r2SCAN on HSE06 geometries gives a Cd-on-Si substitution in low quartz (SiO2) (charge +1, spin 3/2, about C1 symmetry, nucleus: Cd with 5 O at 2.02 to 2.49 Å, part of the defect, 3.08 Å from the atom with the most spin) (remark: a lower, rearranged state exists; the isotropic part lacks core polarization) a Fermi contact coupling constant of ¹¹¹Cd of 50.3 MHz and a ¹¹¹Cd dipolar hyperfine constant A_dip (A∥ = A_iso + 2A_dip) of 2.36 MHz.

DD-PBE0 on HSE06 geometries gives Cd on Al's site in alpha-Al2O3 (space group R-3c) (charge +1, spin 1, about C3 symmetry, nucleus: Cd with 6 O at 2.04 to 2.15 Å, part of the defect, 2.15 Å from the atom with the most spin) (remark: the isotropic part lacks core polarization) a Fermi contact coupling constant of ¹¹¹Cd of 543 MHz and a ¹¹¹Cd dipolar hyperfine constant A_dip (A∥ = A_iso + 2A_dip) of 4.35 MHz.

DD-PBE0 on HSE06 geometries gives Cd on Sn's site in rutile SnO2 (space group P42/mnm) (charge +1, spin 3/2, about C1 symmetry, nucleus: Cd with 6 O at 2.11 to 2.31 Å, part of the defect, 2.3 Å from the atom with the most spin) (remark: the isotropic part lacks core polarization) a Fermi contact coupling constant of ¹¹¹Cd of 235 MHz and a ¹¹¹Cd dipolar hyperfine constant A_dip (A∥ = A_iso + 2A_dip) of 21.2 MHz.